First-principles data

* ZrBe2H2 (P-3m1): PBE bulk modulus K 131 GPa
* Re3OsN (P63mc): r2SCAN bulk modulus K 413 GPa
* Cs2PbHgTe4 (I-42m): r2SCAN+rVV10 bulk modulus K 18 GPa
* RuIrCu2Zn4 (Amm2): r2SCAN bulk modulus K 173 GPa
* NaGa4 (I4/mmm): r2SCAN bulk modulus K 52 GPa
* Cs2CuF6 (I4/mmm): r2SCAN+rVV10 bulk modulus K 22 GPa
* Hf2NbN2 (I4/mmm): r2SCAN bulk modulus K 239 GPa
* HfMo4Sb4 (I4/m): r2SCAN bulk modulus K 124 GPa
* HfHg (Imma): r2SCAN bulk modulus K 114 GPa
* MnBe4P (F-43m): r2SCAN bulk modulus K 153 GPa
* TlPrHgTe3 (R3m): r2SCAN+rVV10 bulk modulus K 36 GPa
* TiW4C5 (R-3m): r2SCAN bulk modulus K 371 GPa
* NiBe7B2 (I4/mmm), spin-unpolarized: r2SCAN bulk modulus K 155 GPa
* Os2ZrSi (Fm-3m): r2SCAN+rVV10 bulk modulus K 268 GPa
* Ni3RhGe3Sb (Pm): r2SCAN bulk modulus K 141 GPa
* KGdPt6B2 (P6/mmm): r2SCAN bulk modulus K 47 GPa
* Na3Os2O7 (I4/mmm): r2SCAN bulk modulus K 138 GPa
* CeCrFeB6 (Imm2): r2SCAN bulk modulus K 206 GPa
* CsTaO2F2 (P-62m): r2SCAN+rVV10 bulk modulus K 50 GPa
* EuRu2Sb2 (I4/mmm): r2SCAN bulk modulus K 95 GPa
* MnCuGe (F-43m): r2SCAN bulk modulus K 96 GPa
* DyNiC2 (Amm2): PBE bulk modulus K 159 GPa
* LiIrZn2 (Fm-3m): r2SCAN bulk modulus K 133 GPa
* ZrFe2Co4P4 (Amm2): r2SCAN bulk modulus K 191 GPa
* LuCuAs2 (P4/nmm): r2SCAN bulk modulus K 99 GPa
* RbLi2AuSi4 (Pmmn): r2SCAN+rVV10 bulk modulus K 33 GPa
* YPdGa2 (Cmcm): PBE bulk modulus K 96 GPa
* Zn2AlAsTe2 (P3m1): r2SCAN+rVV10 bulk modulus K 60 GPa
* V3B2P2 (P63/mmc), spin-unpolarized: r2SCAN bulk modulus K 227 GPa
* BiRhCl6 (R-3): r2SCAN+rVV10 bulk modulus K 41 GPa
* K2LaIO6 (Fm-3m): r2SCAN+rVV10 bulk modulus K 119 GPa
* Sc2TiNi3Si3 (Amm2): PBE bulk modulus K 145 GPa